## adsorbate-free Cu2O(111), ordered monolayer of the phosphonic acid C6H2F5O3P (R-PO(OH)2 → RPO3H* + H*, R = pentafluorophenyl, H* on a surface anion), Γ = 2.15 molecules nm⁻², 2/cell
r²SCAN+rVV10 on rev-vdW-DF2 geometries results
remark: this kind of calculation missed its lab check; such changes were mostly too negative; a non-stoichiometric surface may be more stable; a proton has passed between the heads, so the equation gives their average form; includes a rearrangement of the surface
vacuum level shift ΔE_vac on coating, excluding band bending: 0.49 eV